Computed values

formula  space group  case  method  remark  result
LaZrSbO6  P312  -  PBEsol  -  formation energy from the elements -2.7 eV atom⁻¹
MnIrCoGe  F-43m  at 3 GPa  r²SCAN  -  density of states N(E) averaged over approximately E_F ± 0.2 eV 0.247 states/eV per atom; ⟨v_F⟩ 6.303 10⁵ m/s; spin polarization near the Fermi level 85.35 %; maximum atom-resolved spin moment 3.524 Bohr magnetons
CuAgBr2Cl2  C2  -  rev-vdW-DF2  not the ground state  magnetic moment per atom 0.0 μB per atom
Pd3AgAu2O6  P2/m  -  PBEsol  -  density of states N(E) averaged over approximately E_F ± 0.4 eV 0.310 states/eV per atom; isotropic shear modulus μ (Hill approximation) 25.29 GPa; Hill Young's modulus E_H 71.90 GPa; highest zone-center phonon frequency of the computed cell 594.2 cm⁻¹; PdAgO2–PdAuO2 mixing energy (Pmmm endmembers as reference) -17.08 meV per atom; isotropic Poisson ratio (VRH) 0.421
orthorhombic InGa3AsBi3  Amm2, no. 38  +0.5% biaxial strain in the (001) plane  HSE06  -  atomic volume 31 Å^3/atom
tetragonal TlPd5As  P4/mmm, no. 123  on the lattice of CdPd5As  PBEsol  without LO-TO splitting  top zone-centre optical mode 252 cm⁻¹
orthorhombic Sc4As3S  Cmmm, no. 65  +1% biaxial strain in the (001) plane  HSE06  -  calculated energy gap 0.0 eV
tetragonal ZrAl2Ga  I4/mmm, no. 139  -  HSEsol  -  density of states N(E) averaged over approximately E_F ± 0.2 eV 0.253 states/eV per atom; ⟨v_F⟩ 8.115 10⁵ m/s; isotropic shear modulus μ (Hill approximation) 92.33 GPa; Hill Young's modulus E_H 218.7 GPa; elastic stiffness coefficient c11 207.0 GPa; elastic stiffness coefficient c12 107.4 GPa